Calculated properties

Ta2RhC (space group R-3m) was studied in r²SCAN+SOC, where its density of states N(E) averaged over approximately E_F ± 0.4 eV equals 0.492 states/eV per atom.

Within HSE06 hybrid DFT, Zr2Ni2GaSb (space group I-42d) (remark: doubtful: it includes the strain energy of another functional's geometry) is found to have a formation energy per atom of -0.84 eV atom⁻¹.